Simulation summary

With DFT-r2SCAN, we obtain for Zr2Ni2Sn intermetallic in P4/mbm, no. 127 (remark: has imaginary modes; without LO-TO splitting) a highest zone-center phonon of 251 cm⁻¹.